First-principles data

formula	space group	case	theory	remark	average electron effective mass [mₑ]
I1 Sb1 Se1	Pnma	+0.5% uniaxial strain along [100]	PBEsol+D3(BJ)	-	0.24
In3Al2As4Sb	Cm	-	PBEsol	doubtful: the gap is so narrow that the bands may be inverted	0.03
layered Li₂MnO₃	-	+1.5% biaxial strain in the (001) plane	LDA	doubtful	3.48
ordered Ba₀.₅Sr₀.₅TiO₃	P4/mmm	-	PBE	-	0.57
F3 In1	R3̄c	-	optB88-vdW	-	0.51
Al1 B1 Ga1 N3	P3m1	at 10 GPa	PBE	-	0.41
ordered In₀.₅Ga₁.₅O₃	Cm	-	PBE	-	0.20
Cl8 Sb1 Ta1	P2	-	PBE+D3(BJ)	-	2.26
Pb4S2SeTe	Pm	-	revTPSS	doubtful	0.40
Fe1 Ga3	P4₂/mnm	-	PBEsol	-	0.89
ordered K₀.₅Li₀.₅HTe	Pm	-1.6% uniaxial strain along [001]	PBE	-	0.54
Al1 Ga1 In1 N3	Cm	-	WC	-	0.16